Simulation summary

Task: estimate the TASK result for BeCuP (space group F-43m).
Answer: CBM effective mass 0.38 m_0

Q: What does DFT (r2SCAN) give for Li2GaF5 (space group P4/mmm)?
A: The CBM effective mass is 0.65 m_0.

Q: What does mBEEF give for rhombohedral Na₂AgRhCl₆ (sodium silver rhodium chloride) (space group R3) (remark: doubtful)?
A: The CBM effective mass is 4.96 m_0.

Q: What does DFT (PBEsol) give for MgZn5Te6 (space group P3m1)?
A: The CBM effective mass is 0.09 m_0.

Task: estimate the r2SCAN+SOC result for monoclinic SnCu₂BeSe₂S₂ (space group C2).
Answer: CBM effective mass 0.15 m_0

Q: What does DFT (r2SCAN) give for SrMgZn2H4F4 (space group Cmmm)?
A: The CBM effective mass is 0.42 m_0.

Q: What does DFT (PBEsol) give for LaYAg2Te4 (space group P21)?
A: The CBM effective mass is 0.54 m_0.

Task: estimate the EV93 result for rhombohedral LuSc₂AlN₄ (lutetium scandium aluminum nitride) (space group R3m).
Answer: CBM effective mass 0.27 m_0

Q: What does DFT (PBEsol) give for InB4PSb3As (space group P1)?
A: The CBM effective mass is 0.28 m_0.

Q: What does hybrid DFT (HSE06) give for trigonal Na₂LiRhH₆ (sodium lithium rhodium hydride) (space group P3̄m1)?
A: The CBM effective mass is 0.55 m_0.

Task: estimate the rVV10 result for triclinic SnGa₂Si₃O₁₁ (space group P1).
Answer: CBM effective mass 0.55 m_0

Task: estimate the EV93 result for triclinic HfAg₂Cs₂Se₃S (space group P1).
Answer: CBM effective mass 0.40 m_0

Task: estimate the HISS result for tetragonal In₂Ga₂AlAs₅ (indium gallium aluminum arsenide) (space group I4̄m2).
Answer: CBM effective mass 0.08 m_0

Q: What does DFT (LDA) give for tetragonal Cu₂BaSiS₄ (space group I4̄2m)?
A: The CBM effective mass is 0.24 m_0.

Task: estimate the DFT (r2SCAN) result for rhombohedral TaAg₃SSe₃ (space group R3m).
Answer: CBM effective mass 0.53 m_0

Task: estimate the BEEF-vdW result for rhombohedral Y₃Lu₃WO₁₂ (yttrium lutetium tungsten oxide) (space group R3) (remark: doubtful).
Answer: CBM effective mass 5.10 m_0

Q: What does DFT (r2SCAN) give for monoclinic Ba₂MgAl₂As₄ (barium magnesium aluminum arsenide) (space group C2/m)?
A: The CBM effective mass is 0.33 m_0.

Task: estimate the hybrid DFT (HSE06) result for In2Ge2S7 (space group C2/m) (remark: doubtful: it relaxed to a cell whose proportions differ from the given one's by over 8%).
Answer: CBM effective mass 0.14 m_0

Q: What does WC give for MgCd2S2Se (space group I-4m2)?
A: The CBM effective mass is 0.15 m_0.

Q: What does WC give for monoclinic ScGaBi₂S₆ (scandium gallium bismuth sulfide) (space group Pm)?
A: The CBM effective mass is 0.44 m_0.

Task: estimate the rMGGAC result for tetragonal ZnCaSi₂N₄ (space group I4̄).
Answer: CBM effective mass 0.37 m_0

Q: What does WC give for monoclinic Na₄PdPtSe₄ (sodium palladium platinum selenide) (space group Cm)?
A: The CBM effective mass is 0.62 m_0.

Task: estimate the DFT (r2SCAN) result for monoclinic Al₅Sb₂As₃ (space group Cm).
Answer: CBM effective mass 0.34 m_0

Q: What does DFT (PBEsol) give for monoclinic Mg₂ZrTiO₆ (magnesium zirconium titanium oxide) (space group C2/m) (remark: doubtful)?
A: The CBM effective mass is 0.91 m_0.

Q: What does WC give for rhombohedral AuKICl (space group R3m)?
A: The CBM effective mass is 0.60 m_0.

Q: What does DFT (PBEsol) give for HgZn7S6Se2 (space group P3m1)?
A: The CBM effective mass is 0.14 m_0.

Q: What does HSE12 give for Na2PdPtP2S8 (space group Fmmm)?
A: The CBM effective mass is 0.53 m_0.

Task: estimate the DFT (r2SCAN) result for orthorhombic SnGeSi₂O₈ (space group Cmm2).
Answer: CBM effective mass 0.33 m_0

Q: What does DFT (LDA) give for rhombohedral MgCd₂Zn₂Te₅ (magnesium cadmium zinc telluride) (space group R3m)?
A: The CBM effective mass is 0.08 m_0.

Task: estimate the PBEsol+D3(BJ) result for triclinic MgAs₄O₈ (space group P1̄).
Answer: CBM effective mass 0.95 m_0

Q: What does AK13 give for hexagonal SrSn₃O₄ (strontium tin oxide) (space group P6̄2c)?
A: The CBM effective mass is 0.75 m_0.

Task: estimate the DFT (LDA) result for Li3SbSe2Te2 (space group Cmm2).
Answer: CBM effective mass 0.49 m_0